First-principles data

formula & measured & method & clamped-ion dielectric permittivity ε(∞) & lattice contribution to the static dielectric constant & index of refraction & birefringence magnitude & electronic zero-frequency reflectivity R(0) & electronic part of the polarisability (α$_{el}$) [Å³ per formula unit] \\
\hline
grossite CaAl$_{4}$O$_{7}$ & refractive index = 1.64 (single crystal, approximate, 0.4% Nd), size of the birefringence = 0.035 (monoclinic, single crystal, at 589 nm) & DFT (r2SCAN) & 2.68 & 5.97 & 1.64 & 0.035 & 0.058 & 12.8 \\
defect chalcopyrite MnGa$_{2}$S$_{4}$ & - & r2SCAN and HSE06 & 5.12 & 2.96 & 2.26 & 0.013 & 0.150 & 21.1 \\